Calculated properties

crystal & symmetry & method & remark & result \\
\hline
Y5Ge3(10-11) surface & P63/mcm & r2SCAN & - & surface energy γ 1.35 J/m² \\
barium oxide (100) with a niobium diarsenide (20-1) overlayer & - & r2SCAN+rVV10 with HSE06 band edges & this method failed a lab check: a barrier's change between two metals on one substrate & φBn 2.44 eV; φBp 0.791 eV \\
In0.8125Ga0.1875As/In0.6875Al0.3125As0.625P0.375 on In0.625Al0.375As(001) & - & HSE06 + spin-orbit coupling & - & conduction band offset of In0.6875Al0.3125As0.625P0.375 with respect to In0.8125Ga0.1875As 0.553 eV; valence band offset of In0.8125Ga0.1875As with respect to In0.6875Al0.3125As0.625P0.375 0.320 eV; calculated Eg(In0.8125Ga0.1875As) 0.412 eV; calculated Eg(In0.6875Al0.3125As0.625P0.375) 1.29 eV \\
hafnium diboride (10-11) deposited on BaAgSb(10-10) & - & r2SCAN+rVV10 & this method failed a lab check: work of separation & work per unit area to separate the interface into two free surfaces 1.21 J/m² \\
trigonal germanium dioxide (10-10)/hafnium oxide (011) (Pbca) interface & - & r2SCAN+rVV10 with HSE06 band edges & - & valence band offset of GeO2 with respect to HfO2 -0.638 eV; conduction band offset of GeO2 with respect to HfO2 -1.22 eV \\
GaSiO3 & P-31m & an estimate of the branch point (r2SCAN) & - & branch-point energy relative to the valence band maximum 2.43 eV \\
hexagonal niobium nitride (10-10) deposited on xenon difluoride (101) & - & r2SCAN+rVV10 & - & shortest nearest-neighbor distance across the interface 2.33 Å; interface dipole potential step ΔV -0.0404 eV \\
zirconium monosilicide (010) deposited on holmium arsenide (100) & - & r2SCAN+rVV10 & - & work per unit area to separate the interface into two free surfaces 1.25 J/m²; shortest nearest-neighbor distance across the interface 2.59 Å; contact potential difference Φ(ZrSi) − Φ(HoAs) 0.505 eV \\
rhombohedral alumina(01-12) deposited on germanium selenide (100) & - & r2SCAN+rVV10 & - & work per unit area to separate the interface into two free surfaces 0.485 J/m²; shortest nearest-neighbor distance across the interface 2.68 Å; interface dipole potential step ΔV -0.175 eV \\
In0.5625Ga0.4375As0.25P0.75/In0.5625Al0.25Ga0.1875As on InP(001) & - & HSE06 + spin-orbit coupling & - & conduction band offset of In0.5625Al0.25Ga0.1875As with respect to In0.5625Ga0.4375As0.25P0.75 -0.115 eV; valence band offset of In0.5625Ga0.4375As0.25P0.75 with respect to In0.5625Al0.25Ga0.1875As -0.0813 eV; calculated Eg(In0.5625Ga0.4375As0.25P0.75) 1.18 eV; calculated Eg(In0.5625Al0.25Ga0.1875As) 0.981 eV \\
Pnma IrSi(011) on Pm-3m Rb3AuO(100) & - & r2SCAN+rVV10 with HSE06 band edges & this method failed a lab check: a barrier's change between two metals on one substrate & φBn 0.0449 eV; φBp 0.928 eV \\
zinc telluride (110) with a nickel monoboride (010) overlayer & - & r2SCAN+rVV10 with HSE06 band edges & this method failed a lab check: a barrier's change between two metals on one substrate & φBn 1.45 eV; φBp 0.580 eV \\
Mn2Au(001) deposited on silver thiophosphate (100), fit 2 & - & r2SCAN+rVV10 & this method failed a lab check: work of separation & work per unit area to separate the interface into two free surfaces 2.73 J/m² \\
antimony triiodide (0001) with a hexagonal lanthanum(0001) overlayer & - & r2SCAN+rVV10 with HSE06 band edges & this method failed a lab check: a barrier's change between two metals on one substrate & φBn 0.217 eV; φBp 1.97 eV \\
silver indium oxide (01-12)/tin dioxide (110) interface & - & r2SCAN+rVV10 with HSE06 band edges & - & valence band offset of AgInO2 with respect to SnO2 1.20 eV; conduction band offset of AgInO2 with respect to SnO2 -0.0396 eV \\
cubic cadmium sulfide (110) with a zirconium trialuminide (001) overlayer & - & r2SCAN+rVV10 with HSE06 band edges & this method failed a lab check: a barrier's change between two metals on one substrate & φBn -0.0376 eV; φBp 2.15 eV \\
germanium(100) with a trinickel phosphide (110) overlayer & - & r2SCAN+rVV10 with HSE06 band edges & this method failed a lab check: a barrier's change between two metals on one substrate & φBn 0.807 eV; φBp -0.136 eV \\
R32 Ni3Se2(01-12) on R-3c Ba3W2O9(01-12) & - & r2SCAN+rVV10 & - & shortest nearest-neighbor distance across the interface 1.98 Å; interface dipole potential step ΔV 0.555 eV \\
half-Heusler PtScSb & - & r2SCAN & - & V/N 21.4 Å³ per atom \\
SrAu2O4(110)/AlInP2(100) [zincblende (110)] interface & - & r2SCAN+rVV10 with HSE06 band edges & - & valence band offset of SrAu2O4 with respect to AlInP2 -0.903 eV; conduction band offset of SrAu2O4 with respect to AlInP2 0.0382 eV \\
interface of SrTi0.75Ge0.25O3 with silver tantalate, pseudomorphic on SrTi0.75Ge0.25O3(001) & - & a dielectric-dependent hybrid + spin-orbit coupling & - & valence band offset of SrTi0.75Ge0.25O3 with respect to AgTaO3 -0.434 eV; calculated Eg(SrTi0.75Ge0.25O3) 3.64 eV; calculated Eg(AgTaO3) 3.24 eV \\
Fm-3m BaS(100) on Fm-3m ZrO2(111) & - & r2SCAN+rVV10 with HSE06 band edges & - & valence band offset of BaS with respect to ZrO2 1.58 eV; conduction band offset of BaS with respect to ZrO2 -0.346 eV \\
monolayer WSSe (Se side down) on Ag(100) & - & r2SCAN+rVV10 with HSE06 band edges & this method failed a lab check: a barrier's change between two contacts, against spectra & φBn 0.757 eV; φBp 1.17 eV \\
bismuth(0001) on top of zirconium nitride (001) (rock salt structure) & - & r2SCAN+rVV10 & - & reversible work per unit area to separate the interface into two free surfaces 0.970 J/m²; work of adhesion Wad (at most 2γ_metal) 0.622 J/m²; equilibrium wetting angle θeq 0 °; equilibrium interfacial distance d0 3.02 Å \\
silver(110) deposited on indium borate (10-11) & - & r2SCAN+rVV10 & this method failed a lab check: work of separation & work per unit area to separate the interface into two free surfaces 0.989 J/m² \\
LaYO3 (lanthanum yttrium oxide) & Ibca & r2SCAN & - & weight gain in the first step of aluminum uptake 14.7 % \\
interface of In0.1875Al0.25Ga0.5625N with gallium nitride, pseudomorphic on GaN(0001) & - & HSE06 + spin-orbit coupling & this method failed a lab check: barrier for holes & valence band offset of In0.1875Al0.25Ga0.5625N with respect to GaN -0.0301 eV \\
Fm-3m HfN(100) on I4/mmm K2HgO2(001) & - & r2SCAN+rVV10 & - & shortest nearest-neighbor distance across the interface 1.84 Å; interface dipole potential step ΔV 0.422 eV \\
ReSi on SiGe(001) & - & r2SCAN & - & γ_int 1.21 J/m² \\
Cu3Fe on top of a-ZrO2 & - & r2SCAN & a learned potential made the glass; this method failed a lab check: effective work function on HfO₂ & eWF 4.07 eV \\
Ni5Ge3(100) deposited on barium sulfide (100) & - & r2SCAN+rVV10 & - & shortest nearest-neighbor distance across the interface 2.20 Å; interface dipole potential step ΔV 1.81 eV \\
P42/nmc HfO2(001) on Fm-3m SrO(100) & - & r2SCAN+rVV10 with HSE06 band edges & - & valence band offset of HfO2 with respect to SrO -1.54 eV; conduction band offset of HfO2 with respect to SrO -0.0147 eV \\